Computed values

According to DFT (r2SCAN), Pu$_2$Rh$_2$In (space group P4/mbm, no. 127) (+0.8% uniaxial strain along [100]) has a density of states within about 0.2 eV of the Fermi level of 1.335 states/eV per atom, a spin polarisation near the Fermi level of 69.39 % and a largest spin moment on one atom of 4.947 μB.

According to PBEsol+DMFT, Mo$_3$Co$_3$Ni$_2$ (space group Pmm2, no. 25) has a largest lasting moment of a d shell in the paramagnet of 0.767 μB, a largest instantaneous moment of a d shell of 1.784 μB and a mass enhancement of the quasiparticles of 1.974.

At the r2SCAN+D3(BJ) level, As4Te5 (space group P21/m) shows a volume of 32.9 Å³ per atom.

According to DFT (r2SCAN), Sr$_2$CN$_2$F$_2$ (space group P$\bar{3}$m1, no. 164) has a volume of 16.9 Å³ per atom.

According to DFT (r2SCAN), Ta$_3$NbO$_{10}$ (space group P1, no. 1) (+1.5% uniaxial strain along [100]) has a longest distance from O to its first shell of neighbours of 2.199 Å and a mean transverse strain of -0.389 %.

According to SevenNet-0 (machine-learned potential), Hf$_3$CoNi$_2$Si$_3$ (space group P3m1, no. 156) has an elastic constant C44 of 54.57 GPa, a Poisson's ratio (Hill average) of 0.396, a longitudinal speed of sound in a polycrystal of 4.695 km/s, a transverse speed of sound in a polycrystal of 1.946 km/s and an elastic Debye temperature of 258.6 K.

At the DFT (r2SCAN) level, CaSnC$_2$O$_6$ (space group R$\bar{3}$, no. 148) (-1.5% biaxial strain in the (0001) plane) shows a hole mass (harmonic mean over directions) of 2.713 m_e, an energy relative to the unstrained cell of 2.003 meV/atom and a mean in-plane stress, positive in tension of -1.502 GPa.

At the MS-PBEl level, BaPt$_2$B$_2$ (space group I4/mmm, no. 139) shows a volume of 17.6 Å³ per atom.